Simulation summary

r2SCAN+D3(BJ)-ATM+SOC gives Ba2Hg (I4/mmm) a density of states within about 0.4 eV of the Fermi level of 0.894 states/eV per atom.

DFT (PBEsol) predicts that Cl substituting for S in FeRh2S4 (I41/amd) (1 in 16) (remark: doubtful) has a density of states within about 0.4 eV of the Fermi level of 0.547 states/eV per atom, a spin polarisation near the Fermi level of -0.04 %, a net spin moment of the cell of 0.309 μB and a largest spin moment on one atom of 1.464 μB.

DFT (r2SCAN) gives a carbon atom occupying a nitrogen lattice site (C_N) in Ti2GaN MAX phase (doped with 25% carbon) a density of states within about 0.4 eV of the Fermi level of 0.406 states/eV per atom.

MS-B86bl gives antiperovskite Sc3InN a density of states within about 0.4 eV of the Fermi level of 0.465 states/eV per atom.